{"formula": "AlNaTe₂", "sg": "Pna2₁", "xc": "r²SCAN+rVV10", "average volume per atom [A^3/atom]": 31.5}
{"formula": "AuBiPbO₂", "sg": "Cmcm", "xc": "r²SCAN+rVV10", "ρ [g/cm³]": 11.25, "cohesive energy Ec [eV/atom]": 3.87}
{"formula": "LiNa₄I₅", "sg": "Immm", "xc": "HSE", "calculated band-gap energy [eV]": 4.82}
{"formula": "NpRh4As3", "sg": "P4/mmm", "xc": "GGA-PBE", "magnetic moment [μB per atom]": 0.00}
{"formula": "Pt₃Fe₇Mn₂Si₈", "sg": "Pmmm", "xc": "GGA-PBE", "magnetic moment [μB per atom]": 0.00}
{"formula": "MnCoF₄", "sg": "P2/m", "xc": "r²SCAN+U", "formation energy from the elements [eV/atom]": -2.61}
{"formula": "ZnRb₂OS", "sg": "Cmc2₁", "xc": "GGA-PBE", "calculated band-gap energy [eV]": 1.59}
{"formula": "Os₂Si", "sg": "I4/mmm", "xc": "GGA-PBE", "formation energy from the elements [eV/atom]": -0.07}
{"formula": "Ca3Mg2Si2B12", "sg": "I4/mmm", "xc": "r²SCAN", "modulus of elasticity in shear [GPa]": 73, "Young's modulus [GPa]": 182}
{"formula": "NiSnO₄H₂", "sg": "Pc", "xc": "r²SCAN+rVV10", "formation energy from the elements [eV/atom]": -1.40}
{"formula": "ZrLi₂Cs₂Te₄", "sg": "P4₂/mcm", "xc": "GGA-PBE", "average volume per atom [A^3/atom]": 39.4}
{"formula": "MnBi₄S₇", "sg": "C2/m", "xc": "GGA-PBE", "calculated band-gap energy [eV]": 0.52}
{"formula": "RhCr₂O₄", "sg": "Fd-3m", "xc": "r²SCAN+U", "calculated band-gap energy [eV]": 1.15}
{"formula": "BeBaSi", "sg": "P6₃/mmc", "case": "compare: mixture", "xc": "RPBE", "V0 (RPBE) [A^3/atom]": 24.91, "energy of formation E_f at the RPBE level [eV/atom]": -0.149}
{"formula": "Ru₂TcLiSi₂", "sg": "I4/mmm", "xc": "r²SCAN", "average volume per atom [A^3/atom]": 12.3}
{"formula": "BeCuPt₆", "sg": "Fm-3m", "xc": "r²SCAN", "ρ [g/cm³]": 18.20, "signed distance to the hull of all other phases (positive above) [meV/atom]": 88, "cohesive energy Ec [eV/atom]": 5.42, "N(EF) [per eV per atom]": 0.72}
{"formula": "NiMnWO6", "sg": "P-31c", "xc": "GGA-PBE", "formation energy from the elements [eV/atom]": -1.62}
{"formula": "Mg₇Tb", "sg": "Im-3m", "xc": "GGA-PBE", "bulk modulus [GPa]": 37}
{"formula": "L21 AlTiCu₂", "xc": "r²SCAN", "formation energy from the elements [eV/atom]": -0.34}
{"formula": "RbKO", "sg": "F-43m", "xc": "HSE", "calculated smallest direct gap [eV]": 3.49}
{"formula": "ZrOCN₂", "sg": "Imm2", "xc": "rev-vdW-DF2", "calculated difference between the minimum direct gap and the fundamental band gap of the freestanding monolayer [eV]": 0.46, "monolayer ionization potential [eV]": 6.88, "ΔE_vac across an isolated layer [eV]": 1.02, "calculated bandgap difference ΔEg (isolated layer minus bulk crystal) [eV]": 0.08, "isolated-layer net areal moment density m/A [μB per nm²]": 0}
{"formula": "CoNaGeO₄", "sg": "P2/c", "xc": "r²SCAN", "magnetic moment [μB per atom]": 0.00}
{"formula": "Sr2MnIrO6", "sg": "Cmc21", "xc": "r²SCAN", "formation energy from the elements [eV/atom]": -2.19}
{"formula": "high-temperature LaBO₃", "xc": "HSE", "calculated smallest direct gap [eV]": 6.55}
{"formula": "O3-CrNaO₂", "case": "bands: r2scan", "xc": "constrained RPA (on r²SCAN's bands without spin)", "U_cRPA (frontier d bands) [eV]": 4.4, "constrained-RPA Hund's rule coupling in the frontier d manifold [eV]": 0.50, "correlation strength U/W of the frontier d bands from constrained RPA": 3.19, "ratio of the intersite electron-transfer energy cost to the hopping-induced orbital broadening": 3.35}
{"formula": "SnGaLi", "sg": "P6₃mc", "xc": "r²SCAN", "average volume per atom [A^3/atom]": 21.2}
{"formula": "defect chalcopyrite CdGa2S4", "sg": "I-4", "xc": "HSEsol", "calculated smallest direct gap [eV]": 3.30, "ρ [g/cm³]": 4.07, "measured": "smallest direct gap = 3.44 eV (direct, optical absorption), density = 3.97 g/cm³ (tetragonal chalcopyrite type, directly measured)"}
{"formula": "cubic antiperovskite Ca₃SbN", "xc": "GGA-PBE", "calculated smallest direct gap [eV]": 0.42}
{"formula": "wolframite-type WMgO₄", "xc": "GGA-PBE", "ρ [g/cm³]": 6.67, "signed distance to the hull of all other phases (positive above) [meV/atom]": -91, "cohesive energy Ec [eV/atom]": 6.17, "measured": "density = 6.89 g/cm³"}
{"formula": "TiAlLaBaO₆", "sg": "F-43m", "xc": "r²SCAN", "magnetic moment [μB per atom]": 0.00}
{"formula": "AuCuF₅", "sg": "P-1", "xc": "GGA-PBE", "ρ [g/cm³]": 5.63, "signed distance to the hull of all other phases (positive above) [meV/atom]": -2, "cohesive energy Ec [eV/atom]": 3.02}
{"formula": "Li5AlS4", "sg": "P21/m", "xc": "r²SCAN+rVV10", "ρ [g/cm³]": 1.92, "cohesive energy Ec [eV/atom]": 3.91}